First-principles data

Q: What does DFT (r2SCAN) give for Ni on the Co site in Sn₆AuCo [R-3] (1/4 substitution)?
A: The density of electronic states g(E) within roughly 0.4 eV on either side of the Fermi level is 0.440 states/eV per atom.

Task: estimate the PBEsol+SOC result for a neutral Ti antisite on the Pb site (site 1 of 3) in TiHf₂Pb₃O₉ [P3m1] (30 atoms per supercell).
Answer: net spin magnetisation per cell 1.991 μ_B, maximum local spin moment 1.295 μ_B and largest single-atom μ_orb (magnitude) 0.031 μ_B

Q: What does DFT (PBEsol) give for a neutral Si vacancy (11-fold site) in Fe2Si3 [P-3m1] (30-atom cell)?
A: The density of electronic states g(E) within roughly 0.4 eV on either side of the Fermi level is 0.730 states/eV per atom.

Task: estimate the hybrid DFT (HSE06) result for the (110) surface of GaAuCa₂ [Fm-3m] (7.6 Å thick).
Answer: work function 3.3 eV